{"compound": "rutile germania", "system": "platinum in an interstitial position (Ptᵢ)", "method": "r²SCAN", "Bader charge on Pt for defect charge state q = +4 [e]": 1.53, "Bader charge on Pt for defect charge state q = +3 [e]": 1.17, "Bader charge on Pt for defect charge state q = +2 [e]": 0.94, "Bader charge on Pt for defect charge state q = +1 [e]": 0.60, "Bader charge on Pt for defect charge state q = 0 [e]": 0.16}
{"compound": "missing N atom near the interface of a Si₂N₂O film on Si(001)", "system": "2.4 Å into the amorphous Si2N2O from interface 1, at a site bonded to 3 Si", "method": "HSE06", "remark": "one site in one model; a metastable level; this method missed its lab check; includes rebonding", "ε_vert(-1→0) − E_V(Si) [eV]": -0.01, "relaxation energy after the vertical transition from charge -1 to 0 [eV]": 0.82, "configuration-coordinate difference ΔQ between the 0 and -1 charge states [amu^½ Å]": 2.5}
{"compound": "Cl-covered Si₀.₅Ge₀.₅(100)(2×1) (two Cl per dimer, one on each atom)", "system": "recoil ejection of SiCl from the surface, kick along the outward normal to the group SiCl as a whole, which has 2 Si-Si and 1 Si-Ge bonds to the surface and whose Si lies 2.10 Å below the highest atom, 1.22 nm² cell at 0 K", "method": "r²SCAN+rVV10 on r²SCAN geometries", "remark": "not checked against measurements", "single-point removal energy of neutral SiCl with no geometry optimization [eV]": 6.28}
{"compound": "α-AlF3(01-12) at its fivefold site", "system": "top Al atom (originally bonded to 5 F) carrying 3 CF3COO (the surface has 3 F fewer), 1.92 nm² cell", "method": "r²SCAN+rVV10", "remark": "a state may be metastable", "Bader atomic charge of Al [e]": 2.64, "summed ligand Bader charge [e]": -2.58, "displacement of the Al atom toward the vacuum [Å]": 1.35, "bond length from the Al atom to its nearest bonded surface atom [Å]": 1.79, "number of unbroken bonds between the Al atom and the surface": 3}
{"compound": "monoclinic gallium(III) oxide", "system": "nitrogen–vacancy complex (N_O–V_Ga), on the Ga site with 4 O neighbours at a mean 1.84 Å and the O site with 3 Ga neighbours at a mean 1.87 Å, net spin 0 μB at charge -2 and 1 μB at charge -3", "method": "DD-r²SCAN", "remark": "one charge is never the lowest (negative U); a lower electronic state was found; the pair isn't bound at some charges; the host also self-traps holes; such values missed their lab check", "vertical emission energy for radiative capture of a hole by the defect in charge state -3 [eV]": 1.14}
{"compound": "C substituting for Si close to the interface between SiO₂ and 4H-SiC(11̄00)", "system": "5.8 Å into the amorphous SiO2 from interface 1, at a site bonded to 4 O", "method": "TASK", "remark": "one site in one model; shallow levels aren't counted; includes a wider rearrangement of the stack", "thermodynamically stable charge state over the entire 4H-SiC band gap [e]": 0.00}
{"compound": "CdS:I (wurtzite, P6₃mc) with I replacing 1.39% of the S atoms (2.8×10²⁰ cm⁻³)", "system": "periodic array of neutral dopants, at the undoped r2SCAN+rVV10 lattice, no spin-orbit coupling", "method": "LAK on r²SCAN geometries", "remark": "not checked against measurements", "doping-induced shift of the lowest VBM-derived level [eV]": -0.234, "VBM spectral weight (lowest split component) [%]": 8, "energy shift upon doping of the second-lowest component of the split valence band maximum [eV]": 0.006, "VBM spectral weight (second split component from the bottom) [%]": 91}
{"compound": "intermediate complex in the ligand exchange WOF₄ + BCl₃ → WOClF₃ + BCl₂F in the gas phase", "system": "singlet, with both the old and the new bonds", "method": "PBE0-D3(BJ)//ωB97X-D3(BJ)", "remark": "not checked against measurements", "enthalpy at 298 K with respect to the infinitely separated reactants [kJ/mol]": 6.8}
{"compound": "cubic tantalum", "space_group": "Im3̄m", "system": "randomly distributed substitutional In on Ta sites, 3.0 per 100 lattice sites, atoms at rest, averaged over directions", "method": "r²SCAN + Kubo-Greenwood on PBEsol geometries", "ρ_res [uOhm cm]": 19.8, "ρ_res/c (c = defect concentration) [μΩ cm per % of sites]": 6.6}
{"compound": "hexagonal Laves phase YOs₂", "system": "averaged over orientations, single crystal with fully diffuse surfaces", "method": "r²SCAN with spin–orbit coupling + a Boltzmann size-effect model", "remark": "not checked against measurements; its bulk resistivity comes from a calculation that missed its lab check; the phonons aren't converged; the lattice has imaginary phonons at 295 K in one or more functionals; the mean free path is too short for Boltzmann transport to be reliable", "electrical resistivity as a 5 nm thin film at 295 K [uOhm cm]": 147, "electrical resistivity as a 10 nm thin film at 295 K [uOhm cm]": 140, "electrical resistivity as a 20 nm thin film at 295 K [uOhm cm]": 137, "electrical resistivity as a 50 nm thin film at 295 K [uOhm cm]": 135}
{"compound": "a-WO₃", "system": "reaction W-O + H2O → W-OH + H-O of one molecule with one W-O bond, at one 1.84 Å bond picked for a low product, with the attacked W bonded to 4 O, and the leaving O to 2 W at an angle of 122° to the bond", "method": "r²SCAN+rVV10", "remark": "barely checked against measurements; a learned potential made the glass; other bonds change too; its cells are open ones, with large voids; probably about 0.2 eV too low, to judge by coupled cluster on molecules; the search is unsure in glasses with a metal", "ΔE‡ (relative to the separated gas molecule and glass) [eV]": -0.05, "E_TS − E(lowest state of the molecule beside the bond) [eV]": 0.54}
{"compound": "bare Rh(111) surface", "system": "ordered monolayer of the sulfonic acid C18H38O3S (R-SO3H → RSO3* + ½ H2, R = octadecyl), 3.22 molecules per nm², 1 per cell", "method": "r²SCAN+rVV10 on rev-vdW-DF2 geometries", "remark": "this kind of calculation missed its lab check; such changes were mostly too negative", "work function change upon coating [eV]": -0.14}
{"compound": "C on an inner site of N in free-standing monolayer MoSi2N4", "method": "r²SCAN+rVV10 with spin–orbit coupling", "remark": "a shallow level, mostly set by the cell's size; depends on the cell's size; such values missed their lab check", "acceptor ionization energy (0/1-) [eV]": 0.43, "(0/1-) acceptor level below the conduction band [eV]": 1.48, "(0/-1) charge transition level relative to the vacuum level [eV]": -5.05}
{"compound": "gas-phase reaction Cu(acac)2 + SiH₂Cl₂ → Cu(SiHCl₂)(acac) + Hacac", "system": "Hacac: acetylacetone (enol), acac: acetylacetonate", "method": "ωB97X-D3(BJ)", "change in entropy from reactants to products at 298 K and 1 bar [J/(mol K)]": 41.4, "ΔZPVE from reactants to products [kJ/mol]": 5.1}
{"compound": "hydroxylated α-Al2O3(0001), with 15.3 bridging OH per nm²", "system": "band of the antisymmetric Mo-F stretch of F bonded to Mo (3 modes per cell) at the reacting site before the step O-MoF5* + H2O → O-MoF4(OH)* + HF (earlier: MoF6 binds at O-H and loses F as HF), 1.4 nm² cell", "method": "PBEsol", "remark": "not checked against measurements; less sure, as it couples to atoms that were held", "IR intensity per cell with the field normal to the surface [km/mol]": 3.5}
{"compound": "SiH4 adsorbed on Si-terminated Mo3Si(110) precovered with 3.7 PF3 per nm²", "system": "1.35 nm² cell", "method": "RPBE//rev-vdW-DF2", "remark": "the same calculation in rev-vdW-DF2 missed its lab check on clean surfaces; the layer rearranges into a higher form than its reference, and a lower one may exist", "energy of adsorption (negative = exothermic) [eV]": -0.16, "change in E_ads with respect to the pristine surface (positive = less strongly bound) [eV]": 0.67}